Computed values

P21/c monoclinic ZrO2 with 12.5% Al and 6.25% Ti cation-site substitution and 3.12% compensating O-site vacancies, zero pressure, one Zr26Al4Ti2O62 SQS by r²SCAN+rVV10 -> average transverse effective charge Z*T of Al 3.36 e, average transverse effective charge Z*T of Zr 5.21 e, average transverse effective charge Z*T of Ti 4.73 e, average transverse effective charge Z*T of O -2.56 e
SiI3 adsorbate on the CoSi(100) slab with mixed Co–Si termination and a pre-existing O adlayer of 7.7 atoms/nm², supercell area of 1.17 nm² by RPBE//rev-vdW-DF2 (remark: the same calculation in rev-vdW-DF2 missed its lab check on clean surfaces; the surface itself rearranges; the layer rearranges into a lower form than its reference; an adsorbed state may be short-lived; the layer has a lower arrangement that the search missed) -> change in adsorption energy relative to the clean surface (positive = weaker binding) 0.44 eV
gaseous BF3(NCMe), name: (acetonitrile)trifluoroboron by B2GP-PLYP-D3(BJ)//ωB97X-D3(BJ) (remark: not checked against measurements; the double hybrid and the other functionals disagree; an electronic state is unsure) -> vertical IP 13.96 eV
single Au atom adsorbed on Mo(110) by transition-state theory on r²SCAN+rVV10 (remark: this method missed its lab check on barriers) -> rate constant k_hop(25 °C) per path, easiest direction 6.7e+07 s⁻¹, rate constant k_hop(100 °C) per path, easiest direction 4.3e+08 s⁻¹, rate constant k_hop(250 °C) per path, easiest direction 3.5e+09 s⁻¹, rate constant k_hop(400 °C) per path, easiest direction 1.1e+10 s⁻¹
amorphous In-Ga-Zn oxide (In:Ga:Zn = 3:1:1), O atom (bonded to 2 In, 1 Ga and 1 Zn; 3.51 Å from the defect) at interstitial H (charge -1; as a hydroxyl; nearest metals Ga at 2.4 Å, Zn at 2.7 Å, Ga at 2.8 Å, Zn at 2.8 Å and Zn at 3.0 Å) by LAK on r²SCAN geometries (remark: such values missed their lab check; a learned potential made the glass; it may ionize in a larger cell; metals trap two of the electrons, and in HSE06 such forms are almost never as stable as charge +1; includes a lasting rearrangement of the glass) -> ¹⁷O C_Q 1.17 MHz
bare Ir(111), ordered monolayer of the phosphonic acid C8H19O3P (R-PO(OH)2 → RPO3H* + ½ H2, R = octyl), 3.93 molecules per nm², 1 per cell by BEEF-vdW on rev-vdW-DF2 geometries (remark: not checked against measurements; a thicker slab probably binds a little more strongly) -> average reaction energy per adsorbate (uncoated surface and gas as reference, negative = favourable) -1.21 eV
amorphous 1:2:1 indium-gallium-zinc oxide, random O atom, pristine by r²SCAN with half a core hole (remark: such values missed their lab check; a learned potential made the glass) -> highest O K-edge XAS centroid among 32 sites (528–548 eV window, 1 eV broadening, aligned to the experimental peak of ZnO) 539.57 eV, site-to-site variation (1σ) in the O K-edge XAS centroid energy across 32 sites 0.32 eV, normalized first moment of the O K-edge XAS (528 to 548 eV, 1 eV broadening, aligned to the measured ZnO peak), averaged across the 3 sites with bonds to 2 Ga and 1 Zn 539.09 eV, normalized first moment of the O K-edge XAS (528 to 548 eV, 1 eV broadening, aligned to the measured ZnO peak), averaged across the 4 sites with bonds to 2 In and 1 Ga 538.76 eV, E_centroid (O K-edge XAS, 528–548 eV, 1 eV broadening, calibrated to expt. ZnO peak, avg. of the 4 sites bonded to 2 In + 1 Ga + 1 Zn) 538.98 eV, normalized first moment of the O K-edge XAS (528 to 548 eV, 1 eV broadening, aligned to the measured ZnO peak), averaged across the 5 sites with bonds to 1 In and 2 Ga 538.89 eV
Si nitride Si-N bond cleavage by NH2O⁻ (SiF3-NHSiH3 cluster, aqueous phase), 3 extra explicit H2O, [etchant] = 1 M, associative pathway by DLPNO-CCSD(T)/CBS//B3LYP-D4 plus ωB97M-V/SMD solvation (remark: this method missed its lab check; ωB97M-V's Si-N barriers are far below those from measured etch rates) -> ΔG‡ at 25 °C (maximum rise in G from the reactants or any prior minimum) 44.3 kJ/mol, per-bond log10 TST rate (rate in s⁻¹) for 1 M etchant at T = 25 °C 5.0
gaseous AlHEt, name: ethylhydridoaluminium by ωB97X-D3(BJ) -> Al–H distance (center to ligand) 1.607 Å, Al–C distance (center to ligand) 1.971 Å, θ_C-Al-H 117 °
water attack on cluster-modeled SiGe (SiH(OH)2-GeH3) with Si-Ge bond rupture in aqueous solution, 3 additional explicit water molecules, pure water, associative mechanism by PBE0-D3(BJ)/SMD//B3LYP-D4 (remark: this method missed its lab check) -> G_rel of the reactant complex (RC) at 25 °C, with the infinitely separated reactants set to zero 4.1 kJ/mol, Gibbs energy change from the separated reactants to the first intermediate (adduct) at 25 °C 53.1 kJ/mol, relative free energy of TS2 at 25 °C (Si-Ge cleavage, separated reactants taken as zero) 77.0 kJ/mol, ΔG(separated reactants → Int2) at 25 °C, with the bond cleaved and a new substituent on the central atom 59.5 kJ/mol, G_rel of intermediate 3 (bond cleaved, new substituent on the central atom, 25 °C, zero at isolated reactants) 46.6 kJ/mol, relative Gibbs energy of the post-reaction complex (25 °C, separated reactants as zero) -72.7 kJ/mol
the aqueous cleavage of the Zn-O bond of Zn(OH)(H2O)2-OZn(OH)(H2O)2 (a cluster model of an oxide of In, Ga, Zn or Sn, such as IGZO or ITO) by Cl⁻, 3 further explicit waters, etchant at 1 mol/L, a path on which the metal first binds the new group by ωB97M-V/SMD//B3LYP-D4 (remark: this method missed its lab check; the change with temperature is unreliable; the metal has fewer neighbors than in many solids, so may react far more easily than its film; the metal may hold too few waters; ωB97M-V's barriers on metals are below measured ones; forms with a further bridge, which can be much lower, were left out) -> ΔG‡ at 80 °C (maximum rise in G from the reactants or any prior minimum) 37.4 kJ/mol, per-bond log10 TST rate (rate in s⁻¹) for 1 M etchant at T = 80 °C 7.3
gaseous TaMe2 by ωB97M-V//PBE0-D3(BJ) (remark: a ground state's spin is unsure) -> multiplicity (2S + 1) of the ground state 2
slab model of the orthorhombic Pca21 ZrO2 (100) surface (free-standing, 6 cation layers), polar axis along c, 1 NH3 adsorbed on each surface per 26 Å² cell by PBEsol on r²SCAN+rVV10 geometries (remark: not checked against measurements; sensitive to the arrangement of H) -> abs. face-to-face vacuum-level offset 0.00 eV
the reaction CHC(C)O* + O* → CC(C)O* + OH* on Ru(10-15) by RPBE//rev-vdW-DF2 -> activation energy Ea (reference: reactants adsorbed separately) 1.71 eV
reaction CH* → C* + H* on Ru/Si-terminated CsCl-type RuSi(110) by RPBE//rev-vdW-DF2 (remark: not checked against measurements) -> ΔrE for separately adsorbed species 0.61 eV
non-crystalline HfO2 with 6.7 surface OH groups per square nanometer, reaction O-H* + Hf(OtBu)4 → O-Hf(OtBu)3* + tBuOH (Hf(OtBu)4 = tetrakis(tert-butoxo)hafnium) at a full inhibitor layer of acetylacetone (enol) (bound by Hacac + OH* → C5H7O2* + H2O; 3.3 per nm²), less one molecule per cell,, cell footprint 1.19 nm², gas pressure set to 10 Pa by transition-state theory on rev-vdW-DF2//r²SCAN+rVV10 (remark: not checked against measurements; a surface atom is drawn up, over an unknown barrier; an unconfirmed saddle; crowded by its periodic images; one patch of a glass that a learned potential made; with estimated vibrations) -> common logarithm of the net per-site reaction rate in s⁻¹ at 150 °C, competition from other reactions ignored -22.5, common logarithm of the net per-site reaction rate in s⁻¹ at 250 °C, competition from other reactions ignored -19.8, common logarithm of the net per-site reaction rate in s⁻¹ at 350 °C, competition from other reactions ignored -17.9
the reaction Al(EtCp)Cl* → Al(EtCp)* + Cl* on Al/Co-terminated CoAl(110) by rev-vdW-DF2 (remark: the barrier may be too low, as DFT didn't follow the whole path) -> aluminum-chlorine distance in the activated complex (bond being broken) 2.81 Å, magnitude of the TS imaginary frequency with the slab atoms held fixed 105 1/cm, net Bader charge on the adsorbate in the activated complex -0.60 e, zero-point energy correction to the forward activation energy -0.01 eV
In-Ga-O in the amorphous phase (In:Ga at. ratio 2:1), In atom (neighbours O at 2.09, 2.13, 2.14, 2.18, 2.25 and 2.50 Å; nearest metal Ga at 3.04 Å; 3.87 Å from the defect) at an O vacancy (charge +1; the missing O was bonded to 1 In and 2 Ga; nearest metals Ga at 1.8 Å, Ga at 2.1 Å, In at 2.3 Å, In at 3.1 Å and In at 3.5 Å) by LAK on r²SCAN geometries (remark: a learned potential made the glass; it may ionize in a larger cell; this form is never the stable one in HSE06) -> s-orbital spin population in the atom's PAW sphere 0.001 electrons, p component of the local spin magnetization in the PAW sphere -0.001 electrons, d-projected spin population within the atomic PAW sphere 0.000 electrons
diamond cubic Si (space group Fd-3m), As on Si's site next to Sn on Si's site, charge +1, atom: As with 3 Si at 2.40 Å and 1 Sn at 2.61 Å, part of the defect by PBEsol ΔSCF on r²SCAN geometries (remark: such values missed their lab check; one k-point can split like atoms by about 0.3 eV) -> As 3d core-level binding energy shift relative to substitutional As on the Si site in charge state +1 -0.17 eV
bare W(110), reaction HfCp(NMe2)3 → C11H22HfN3* + H* (by C-H scission; HfCp(NMe2)3 = (cyclopentadienyl)tris(dimethylamido)hafnium) at a full inhibitor layer of ethanol (bound by EtOH → C2H5O* + ½ H2; 6.7 per nm²), less one molecule per cell,, 1.48 nm² cell by r²SCAN+rVV10 (remark: not checked against measurements; a product has no bond to the surface, and might desorb; the inhibitors move aside, over an unknown barrier; the reference layer relaxed to a lower form) -> E(adsorbed products) − E(separated reactants) 0.33 eV
an isolated pair of neutral P and Sn atoms, lowest electronic state found by scalar-relativistic r²SCAN -> ε_HOMO(R = 2 Å) -6.13 eV, ε_HOMO(R = 2.2 Å) -5.68 eV
SiH4 adsorbed on Si-terminated ZrSi2(021) (axes c < a < b) by detailed balance with unit sticking on r²SCAN+rVV10//rev-vdW-DF2 (remark: the same calculation in rev-vdW-DF2 missed its lab check on binding energies) -> common logarithm of the desorption rate coefficient k_des in s⁻¹ at 200 °C 11.6, common logarithm of the desorption rate coefficient k_des in s⁻¹ at 300 °C 12.1, common logarithm of the desorption rate coefficient k_des in s⁻¹ at 400 °C 12.4
the gas-phase reaction SbMe2(SiMe3) → SbMe2 + SiMe3 by ωB97M(2)//PBE0-D3(BJ) -> bond-breaking enthalpy at 298 K 257.2 kJ/mol
Nb4N5 (space group I4/m), cell and coordinates from the r²SCAN meta-GGA by r²SCAN+SOC + Boltzmann transport with a constant mean free path (remark: the same calculation in r2SCAN missed its lab check; so anisotropic that a polycrystal's value can lie far from the mean) -> 295 K Hall concentration (unsigned, from the mean Hall coefficient) 1.15 ×10²² cm⁻³
Si-H bond cleavage in SiH(SiH3)2-H (Si cluster model) by aqueous F⁻, 1 further explicit water, etchant at 1 mol/L, associative path by DLPNO-CCSD(T)/CBS//B3LYP-D4 plus ωB97M-V/SMD solvation (remark: this method missed its lab check; with so few waters the separated reactants lie too high, so the etchant seems too reactive) -> ΔG‡ at 25 °C (maximum rise in G from the reactants or any prior minimum) 78.0 kJ/mol, per-bond log10 TST rate (rate in s⁻¹) for 1 M etchant at T = 25 °C -0.9
amorphous InGaZnO4 with a low mass density of 5.24 g cm⁻³, H atom (neighbours Zn at 1.74 Å (which has 4 O); nearest O at 2.22 and 2.39 Å) with the most spin in its sphere at interstitial H (charge 0; as H on metal; nearest metals Zn at 1.7 Å, Zn at 2.3 Å, Zn at 2.9 Å, Ga at 3.1 Å and In at 3.4 Å) by HSE06 on r²SCAN geometries (remark: a learned potential made the glass; this form is never the stable one in HSE06) -> one-third of the trace of the ¹H hyperfine tensor 1105 MHz, principal hyperfine parameter Aii of ¹H (smallest in magnitude) 1102 MHz, ¹H A-tensor principal value (middle by absolute value) 1106 MHz, ¹H hyperfine interaction along the principal axis of strongest coupling 1107 MHz
amorphous Al2O3 with 7.2 F per nm², reaction MoOCl4 → MoOCl3* + Cl*, 1.11 nm² cell by HSE06-D3(BJ)//r²SCAN+rVV10 (remark: not checked against measurements; one patch of a glass that a learned potential made; the slab has a lower form) -> E(adsorbed products) − E(separated reactants) -1.32 eV
Ba-doped polar orthorhombic HfO2 (Pca2₁) with Ba on 3.12% of cation sites and charge-compensating vacancies on 1.56% of O sites, on a (001) polar-phase template at -3% epitaxial strain, in its own energetically favored orientation, one Hf31BaO63 quasirandom configuration by r²SCAN+rVV10 (remark: not checked against measurements) -> shortest cell edge in the pseudocubic setting 4.869 Å, second-longest pseudocubic lattice parameter 5.095 Å, largest of the three pseudocubic cell lengths 5.306 Å
gas-phase reaction BMeCl2 → BMeCl + Cl by PBE0-D3(BJ) -> d_reactant(B-Cl), leaving ligand 1.751 Å, summed Wiberg-Mayer bond order to the departing ligand 1.21, relaxed force constant of the bond that breaks 335 N/m, Bader charge of the leaving ligand in the reactant -0.71 e, electronic dissociation energy to unrelaxed fragments 512 kJ/mol
vapor-phase conversion of MoOCl4 and Zn(C2H5)2 into MoO(C2H5)Cl3 and Zn(C2H5)Cl by exchange of ligands by PBE0-D3(BJ)//ωB97X-D3(BJ) (ωB97X-V for some structures) (remark: not checked against measurements) -> activation enthalpy at 298 K relative to the separated reactants on the singlet surface -24.9 kJ/mol
loss of one H atom from adsorbed CH3CH(CH3)CH3 to the surface, forming CH3CH(CH2)CH3* and H*, on Al-terminated CuAl2(001) (θ phase) by RPBE//rev-vdW-DF2 -> transition-state energy referenced to the vapour-phase reactant 1.78 eV
AlCl3 adsorbed on bare α-quartz SiO2(0001) with siloxane-bridge termination, molecular adsorption, coverage 0.70 nm⁻² by rev-vdW-DF2//r²SCAN+rVV10 (remark: not checked against measurements) -> ΔE_ads relative to ½ Al2Cl6(g) 0.04 eV